Simulation summary

Q: What does LDA give for the neutral Na vacancy in a sheet of NaTaOCl4 (28-atom simulation cell, with respect to the elemental phases) (remark: doubtful: it includes the strain energy of another functional's geometry)?
A: The defect formation energy is 4.74 eV.

Task: estimate the HSE06 result for the (001) surface of Y4PdNi intermetallic (C2/c, #15) (film 5.1 angstroms in thickness).
Answer: mean density of states in a window of roughly ±0.2 eV centred on EF 0.762 states/eV per atom

Q: What does HSE06 give for a (001) film of FeAs (about 9 Å thick, with P for the outermost As) (remark: doubtful)?
A: The vacuum work function is 4.94 eV.

Q: What does PBEsol give for N-site O (next to 5 Ti and 1 Zr) in ordered Zr0.2Ti0.8N (I4/m, #87) (on 1 of 15 sublattice sites)?
A: The mean density of states in a window of roughly ±0.4 eV centred on EF is 0.432 states/eV per atom.

Task: estimate the r²SCAN result for the calcium copper antimonide CaCuSb (P63/mmc, #194).
Answer: formation energy per atom -0.79 eV per atom

Q: What does LDA give for an isolated sheet of cobalt trichloride (C2/m, #12) (3 monolayers)?
A: The theoretical Eg is 0.83 eV.

Q: What does r2SCAN+rVV10 give for a neutral Ge-on-Sb antisite in Sc2GeSb2Te7 (P-3m1) (36-atom cell, from the pure elements)?
A: The defect formation energy is 0.42 eV.

Task: estimate the PBEsol result for the barium gold phosphide Ba2AuP (Fm-3m, #225).
Answer: C44 22.00 GPa, Poisson's ratio (Voigt–Reuss–Hill average) 0.260, longitudinal sound speed in the polycrystalline material 3.267 km s⁻¹, speed of sound (shear waves, polycrystal) 1.859 km s⁻¹ and elastic-constant Debye temperature TD 200.4 K